Relaxed structures from a DFT study of these cases:
- an O vacancy with added N near the interface of La-doped HfO2/SiO2 on Si(001)
- an O vacancy near the interface of La-doped HfO2/SiO2 on Si(001)

They can include metastable forms and reference structures, such as a clean host or a free molecule. Learned potentials proposed many of the starting structures, and made any amorphous part.

A periodic cell (H4Hf29La4NO127Si122, net moment 1 μB), relaxed in HSE06:
287
Lattice="10.8885 0 0 0 10.8885 0 -0.2157 0.2866 38.3443" pbc="T T T"
Si 7.359 1.497 0.155
Si 6.431 6.606 0.342
Si 3.555 9.472 0.315
Si 9.253 3.968 0.474
Si 4.309 4.349 0.53
Si 1.639 7.014 0.466
Si 9.953 10.037 0.527
Si 0.689 0.951 0.638
Si 5.539 2.621 1.505
Si 5.316 8.322 1.536
Si 8.018 5.509 1.712
Si -0.005 8.209 1.673
Si 2.503 0.032 1.798
Si 8.25 0.091 1.809
Si 10.752 2.777 1.832
Si 2.774 5.522 1.858
Si 4.04 1.418 2.944
Si 6.728 4.056 3.042
Si 9.443 6.879 2.997
Si 6.726 9.598 2.965
Si 1.314 4.144 3.084
Si 4.078 6.981 3.112
Si 1.255 9.533 3.186
Si 9.438 1.485 3.257
Si 5.363 0.06 4.353
Si 2.698 2.767 4.383
Si 5.398 5.5 4.386
Si 10.804 5.522 4.389
Si 8.082 8.235 4.359
Si 10.812 0.057 4.504
Si 8.046 2.82 4.531
Si 2.664 8.229 4.504
Si 4.011 4.161 5.749
Si 1.334 1.421 5.792
Si 6.679 1.407 5.796
Si 9.464 4.185 5.8
Si 1.273 6.852 5.794
Si 6.766 6.853 5.754
Si 4.036 9.616 5.789
Si 9.417 9.576 5.78
Si 5.34 2.799 7.135
Si 10.827 2.796 7.12
Si 2.642 5.488 7.126
Si 5.39 8.221 7.11
Si 10.802 8.236 7.132
Si 8.07 10.938 7.128
Si 2.678 0.066 7.162
Si 8.113 5.531 7.16
Si 4 1.447 8.519
Si 9.443 1.422 8.464
Si 1.288 4.143 8.494
Si 6.728 4.148 8.486
Si 4.012 6.863 8.468
Si 9.463 6.895 8.513
Si 1.291 9.586 8.497
Si 6.729 9.585 8.491
Si 5.391 0.086 9.837
Si 10.829 0.098 9.831
Si 8.06 2.753 9.838
Si -0.055 5.524 9.837
Si 5.367 5.512 9.842
Si 2.653 8.204 9.847
Si 2.615 2.781 9.866
Si 8.089 8.245 9.855
Si 9.458 4.126 11.119
Si 3.995 4.134 11.185
Si 1.31 6.838 11.24
Si 6.732 6.872 11.204
Si 4.028 9.608 11.152
Si 9.449 9.645 11.164
Si 1.267 1.442 11.259
Si 6.695 1.43 11.274
Si 8.094 5.426 12.475
Si 5.379 8.283 12.528
Si 10.81 8.282 12.481
Si 2.7 10.95 12.538
Si 5.255 2.781 12.625
Si 10.758 2.844 12.579
Si 2.665 5.42 12.606
Si 8.128 10.979 12.589
Si 9.476 6.826 13.732
Si 4.037 6.88 13.844
Si 1.293 9.634 13.845
Si 6.69 4.148 13.888
Si 6.76 9.617 13.928
Si 9.415 1.513 13.985
Si 1.286 4.06 14.039
Si 3.896 1.417 14.08
Si 0.307 0.472 15.069
Si 0.215 5.844 15.111
Si 7.923 7.913 15.066
Si 2.467 8.045 15.11
Si 5.62 5.788 15.174
Si 5.613 0.301 15.267
Si 7.76 2.624 15.316
Si 1.972 2.177 15.395
O 6.779 6.879 15.621
O 1.335 6.954 15.553
O 6.689 1.448 15.744
O 8.857 8.367 16.33
H 5.019 5.222 16.407
H 10.793 10.873 16.404
O 10.445 5.415 16.536
O 3.169 8.578 16.486
O 5.044 10.462 16.616
O 8.203 3.425 16.674
O 1.999 2.365 17.062
Si 3.779 9.789 17.348
O 2.63 10.855 17.626
Si 8.905 8.314 17.927
Si 10.499 5.633 18.114
Si 8.106 3.983 18.187
Si 1.902 1.258 18.279
O 7.214 5.328 18.338
O 9.45 9.738 18.398
O 9.879 7.108 18.522
O 7.433 7.987 18.489
O 0.368 0.81 18.612
O 9.586 4.435 18.715
O 1.1 5.59 18.726
O 4.276 9.211 18.783
O 5.171 6.742 19.018
O 7.461 2.82 19.076
Si 6.788 6.652 19.172
Si 10.289 10.676 19.417
O 2.587 1.683 19.674
Si 4.248 7.865 19.711
O 5.658 1.006 19.855
Si 2.04 5.789 20.024
O 2.771 7.242 19.956
O 3.214 4.689 20.074
Si 6.506 2.298 20.261
O 0.28 9.575 20.266
O 9.315 0.573 20.395
O 5.553 3.592 20.671
O 7.214 6.69 20.723
O 2.807 9.954 20.89
O 5.044 8.465 21.005
Hf 4.721 10.592 21.027
O 0.64 3.08 21.243
Si 4.215 4.304 21.284
O 1.064 5.666 21.332
La 9.903 7.406 21.505
Si 1.352 9.789 21.504
Hf 2.144 1.893 21.628
O 7.385 2.089 21.604
N 9.42 4.93 21.648
O 8.432 9.162 21.636
Si 0.109 4.394 21.959
Hf 8.301 0.272 22.065
O 4.828 5.563 22.092
O 1 0.314 22.253
O 3.937 0.923 22.343
O 3.405 3.394 22.328
Hf 6.742 8.279 22.309
O 6.291 10.39 22.29
La 7.193 4.555 22.512
O 1.047 8.569 22.462
O 7.766 6.783 23.144
O 9.53 0.567 23.523
O 0.119 4.232 23.552
O 2.573 6.847 23.78
O 10.169 7.425 23.751
O 5.235 8.14 23.809
O 1.959 1.951 23.933
Hf 4.419 6.386 23.938
O 5.753 2.59 24.068
Hf 3.979 1.751 24.218
O 7.508 9.093 24.324
Hf 0.388 0.81 24.441
O 6.12 5.161 24.486
Hf 1.071 7.921 24.499
Hf 8.586 7.454 24.96
O 1.3 9.992 25.001
O 4.146 10.818 25.061
Hf 5.843 9.703 25.291
Hf 10.712 4.33 25.518
O 0.719 6.112 25.518
O 8.96 5.464 25.566
O 10.393 2.178 25.687
Hf 5.979 3.656 25.797
O 4.143 5.897 25.886
O 4.201 2.647 26.198
O 9.822 8.465 26.202
O 2.194 7.988 26.328
O 7.689 2.937 26.39
O 4.786 8.648 26.585
Hf 2.772 9.895 26.616
O 6.677 10.85 26.664
O 1.506 4.061 26.791
Hf 2.289 5.989 26.798
O 7.405 7.382 26.799
O 1.832 0.817 27.021
Hf 9.179 1.993 27.42
O 6.312 5.025 27.354
Hf 5.39 6.846 27.366
O 9.873 4.101 27.525
Hf 8.3 5.466 27.552
O 9.718 10.926 27.697
Hf 3.264 1.955 27.91
Hf 9.059 8.805 27.992
O 4.128 10.868 27.981
O 3.779 5.996 28.318
O 1.092 6.15 28.442
O 1.836 9.516 28.5
Hf 6.198 0.32 28.554
O 9.235 6.832 28.669
O -0.122 2.16 28.779
Hf 0.697 4.061 28.792
O 7.645 1.784 28.937
O 7.464 9.588 29.044
Hf 0.456 11.087 29.037
O 5.077 2.098 29.095
O 2.535 3.382 29.156
O 5.809 7.207 29.31
O 8.039 4.667 29.44
O 10.441 9.18 29.435
O 2.359 0.922 29.664
Hf 1.222 7.729 29.755
O 3.278 8.007 29.943
Hf 3.31 10.027 30.043
Hf 6.744 3.282 30.159
O 5.318 10.199 30.18
Hf 4.173 6.153 30.265
O 5.138 4.404 30.533
O -0.017 4.638 30.659
Hf 6.51 8.599 30.654
Hf 9.121 5.896 30.831
O 2.213 5.771 30.86
O 8.166 7.633 30.912
O -0.152 7.159 31.021
O -0.023 0.531 31.085
La 3.624 2.338 31.201
O 1.521 9.214 31.273
O 6.13 1.998 31.676
O 1.217 2.898 31.757
O 7.907 4.223 31.838
Si 1.373 4.667 31.807
O 5.19 7.384 31.782
La 9.841 9.018 31.932
O 3.402 10.855 31.926
Si 0.094 1.755 32.138
O 9.474 2.28 32.274
O 7.304 9.582 32.478
O 2.993 4.288 32.56
O 9.283 6.479 32.918
Si 8.536 3.34 33.049
Hf 2.335 9.657 33.115
O 0.712 5.233 33.159
Si 6.07 1.947 33.298
Si 4.7 7.404 33.344
O 3.175 7.903 33.394
O 0.553 1.274 33.644
O 4.86 3.013 33.65
O 5.821 0.439 33.824
Si 4.017 4.431 33.805
O 4.85 5.833 33.785
O 7.43 2.536 33.91
Si 10.181 5.569 33.866
O 0.323 9.69 33.891
Si 6.535 9.843 33.887
O 9.4 4.165 34.112
O 5.572 8.538 34.117
O 3.092 10.646 34.667
Si 0.07 11.062 34.763
O 3.278 4.431 35.211
O 7.436 9.875 35.245
O 9.455 0.522 35.258
O 10.511 6.158 35.328
Si 2.632 0.403 36.04
O 2.762 2.017 36.057
O 1.011 11.01 36.079
Si 8.283 10.818 36.248
Si 2.521 3.578 36.335
O 0.978 4.072 36.358
Si 0.103 5.407 36.67
O 7.289 0.979 37.037
O 3.469 10.645 37.282
H 6.849 7.416 37.45
O 9.079 9.972 37.386
O 9.707 4.975 37.531
O 0.945 6.499 37.489
H 0.827 1.78 37.663
O 3.183 3.935 37.743
O 8.022 3.123 38.222
O 5.106 5.754 38.224
O 2.42 8.47 38.254
